DFT results

rev-vdW-DF2 gives SiH2Cl2 adsorbate on the Si-terminated (011) surface of IrSi (axis setting b < a < c) precovered with 10.2 F atoms per nm² (slab cell with a surface area of 1.57 nm²) (remark: the surface itself rearranges; the layer rearranges into a lower form than its reference; an adsorbed state may be short-lived; it may split as it lands; the layer has a lower arrangement that the search missed; the search may have missed a lower arrangement of the layer; may include a further rebuilding of the surface) a shortest bond from adsorbate H to surface Ir of 1.98 Å, a Cl-Si bond length within the adsorbate of 2.03 Å and a longest Si-H bond length within the adsorbate of 1.59 Å.